Computed values

ordered Ga0.75Al0.25As (Pm), biaxial ε∥ = +1%, (001) plane by PET-OMAD-S (machine-learned potential) → strain energy Es 2.151 meV atom⁻¹, average in-plane normal stress (+ tensile, − compressive) 1.484 GPa